IrNi5 [P-62m], (0001) plane strained biaxially by +1.5% by DFT (LDA) => strain energy 7.172 meV/atom, direction-averaged in-plane stress σip (positive for tension) 6.644 GPa
NiCuAl4 [P3m1] by WC => calculated VBM–CBM gap 0.00 eV
Nb2W2CN2 [P1] by hybrid DFT (HSE06) => near-Fermi-level density of states (DOS, window half-width ≈ 0.4 eV) 0.236 states/eV per atom
Sr2YScCu4Zn4 [C2/m] by PET-OMat-S (machine-learned potential) => modulus of rigidity (Hill average) 17.83 GPa, VRH Young's modulus 47.95 GPa, νH 0.345, aggregate compressional wave velocity VP 3.711 km s⁻¹, transverse elastic wave velocity in the polycrystal 1.806 km s⁻¹, Debye temperature ΘD from the average sound velocity 219.4 K
BaRhO6Br [P312] by MACE-MPA-0+D3(BJ) (machine-learned potential) => modulus of rigidity (Hill average) 19.07 GPa, VRH Young's modulus 51.91 GPa, elastic stiffness c11 95.81 GPa, elastic stiffness c12 63.71 GPa, elastic stiffness c13 35.16 GPa, elastic stiffness c33 103.4 GPa
CdCuZn2O4 [P2/m] by DFT (r2SCAN) => average Cu-site bond length (6 nearest neighbors) 2.237 Å
ordered GeSe0.5Te0.5 [Pmn21] by evGW0@PBEsol => calculated direct band gap 0.949 eV
CrMnSb2O8 [Cmmm] by DFT-PBEsol => net magnetic moment μ 0.56 μB per atom
CsRbV2N4 [F-43m] by hybrid DFT (HSE06) => lattice parameter a 8.244 Å, crystallographic density Dx 4.462 g/cm3, avg. NN distance rNN 2.192 Å, smallest first-neighbour distance of cesium 3.418 Å, distance from Cs to its farthest first-shell neighbor 3.570 Å
C10H6O6 [C2/c], external pressure of 3 GPa by optB88-vdW => effective mass of electrons 2.41 mₑ
AgCd2InS4 [Cm] by PBEsol+D3(BJ) => V/N 23.5 Å3/atom
Sc3VCo4 [R-3m] by DFT (r2SCAN) (remark: doubtful) => formation energy -0.26 eV atom⁻¹